r²SCAN+rVV10 gives a free-standing (0001) film of 4 cation layers cut from hexagonal (P-3m1) La$_2$O$_3$ (each face with 1 O swapped for 2 F apiece per 53 Å² cell, 2 × 2 lateral supercell, indexing cell 3.9 × 3.9 × 6.1 Å) (remark: not checked against measurements; it may have no barrier to the lower form; only metastable) a surface stress along the cell's 7.86 Å edge (positive if tensile) of 0.80 N/m, a surface stress perpendicular to the cell's 7.86 Å edge (positive if tensile) of 0.70 N/m and a magnitude of the shear surface stress along the cell's 7.86 Å edge of 0.05 N/m.